In4S3 in R-3m / DFT-LDA / volume 22 Å³ per atom
Cu-Nb-Al compound CuNbAl2 in P4/mmm / DFT-LDA / density of states within about 0.2 eV of the Fermi level 0.272 states/eV per atom / mean Fermi velocity 5.853 10⁵ m/s
NiAu5 in Cmmm / AM05 / volume 16 Å³ per atom
Ra2Mg4Se5S in C2 / DFT (PBEsol) / formation energy -1.5 eV per atom
B1 ZnO, uniaxial strain ∥ [001]: +1.5%, transverse dimensions constant / r2SCAN meta-GGA / energy relative to the unstrained cell 1.688 meV/atom / uniaxial stress, positive in tension 3.507 GPa
MgAg2SiSe4 in I-42m, -1.5% uniaxial deformation along [001] / DFT-LDA / computed band gap 0.5 eV
ordered Fr2Se0.5S2.5 in Cm / r2SCAN+D4 / mean electronic relative permittivity 3.745 / long-wavelength refractive index (mean over directions) 1.935
strontium copper hydride SrCuH3 in Cmc21 / r2SCAN meta-GGA / computed band gap 1.4 eV
Al2GeTe in I-42d / DFT (PBEsol) / bulk modulus 54 GPa
hafnium titanium oxide Hf2Ti2O in P4/mmm, +2% uniaxial deformation along [110] / rev-vdW-DF2 / volume 16 Å³ per atom
Cd2SeTe in R3m, -1% uniaxial strain along [0001] / CHGNet 0.3.0+D3(BJ) (machine-learned potential) / energy relative to the unstrained cell 0.137 meV/atom / uniaxial stress, positive in tension -0.086 GPa
potassium gold fluoride KAuF6 in R-3 / r2SCAN meta-GGA / static dielectric constant 5